| compound | space group | theory | Eb (hydrogenic donor) [meV] | effective donor Bohr radius aD [angstrom] | static permittivity εs in the screened Coulomb potential of a point charge |
|---|---|---|---|---|---|
| Ba3InS4Cl | I4/mcm | r²SCAN+rVV10 | 39.4 | 11.3 | 16.9 |
| Pb3MgS4 | No. 166 | r²SCAN+rVV10 | 1.0 | 97.9 | 76.1 |
| YCuTe2 | No. 156 | r²SCAN+rVV10 | 35.3 | 12.0 | 16.5 |
| MgCdZnAs2 | No. 137 | r2SCAN meta-GGA | 0.7 | 328.9 | 32.7 |
| Cs2AgI3 | No. 62 | r²SCAN+rVV10 | 215.31 | 6.7 | 5.4 |
| Ca7Mg2Te4Se5 | No. 164 | r2SCAN meta-GGA | 58.1 | 9.6 | 12.8 |
| Zn4In3Ga3As6Te4 | No. 1 | r²SCAN+rVV10 | 4.8 | 113.4 | 13.3 |
| orthorhombic LiInSe2 | - | r²SCAN+rVV10 | 58.0 | 15.5 | 8.1 |
| Y3InSe6 | No. 36 | r²SCAN+rVV10 | 92.2 | 5.7 | 13.7 |
| In4Al5Sb9 | No. 119 | r²SCAN+rVV10 | 5.8 | 93.6 | 13.4 |
| TlBaBiTeO6 | No. 216 | r²SCAN+rVV10 | 2.7 | 61.2 | 44.7 |
| Ga4BN5 | No. 115 | r2SCAN meta-GGA | 54.2 | 15.0 | 8.8 |
| LaInS3 | No. 62 | r2SCAN meta-GGA | 54.7 | 5.8 | 23.1 |
| CuGaTeSe | No. 9 | r²SCAN+rVV10 | 6.4 | 87.5 | 12.8 |
| Tb2CdS4 | No. 62 | r2SCAN meta-GGA | 61.7 | 8.2 | 14.2 |
| LiLu2CuSe4 | No. 160 | r²SCAN+rVV10 | 59.1 | 7.7 | 15.6 |
| MgHg8Zn3S12 | No. 42 | r2SCAN meta-GGA | 4.2 | 99.4 | 17.2 |
| Ga2GeS | No. 122 | r2SCAN meta-GGA | 5.1 | 92.0 | 15.3 |
| K3RaSrBi3S8 | No. 166 | r²SCAN+rVV10 | 2.2 | 50.9 | 75.5 |
| MgHg3S4 | No. 121 | r2SCAN meta-GGA | 5.6 | 76.3 | 16.8 |
| Rb4InHf2SnTaO12 | P3m1 | r2SCAN meta-GGA | 62.9 | 7.5 | 14.7 |
| HgAl2SiAs4 | No. 82 | r²SCAN+rVV10 | 8.5 | 62.5 | 13.5 |
| CsRb3Cd4Cl12 | Im-3 | r²SCAN+rVV10 | 63.08 | 11.4 | 11.3 |
| Zn4In8Se15S | P3m1 | r2SCAN meta-GGA | 8.5 | 64.0 | 13.2 |
| Ba2GaTaO6 | No. 225 | r2SCAN meta-GGA | 74.8 | 3.4 | 28.3 |
| chalcopyrite LiGaTe2 | I-42d | r²SCAN+rVV10 | 118.5 | 6.7 | 9.0 |
| CaMgP8 | No. 2 | r²SCAN+rVV10 | 53.0 | 10.1 | 13.4 |
| BaSrSiO4 | No. 19 | DFT (PBEsol) | 45.43 | 11.2 | 14.4 |
| MgCd2Te3 | Cc | r²SCAN+rVV10 | 23.6 | 33.2 | 9.2 |
| Zn8In2O11 | No. 71 | r2SCAN meta-GGA | 11.2 | 37.2 | 17.7 |
| CdSb2O4 | P42/mbc | r2SCAN meta-GGA | 167.3 | 4.7 | 9.8 |
| Ra7Ba25O32 | No. 187 | r2SCAN meta-GGA | 27.2 | 11.7 | 22.4 |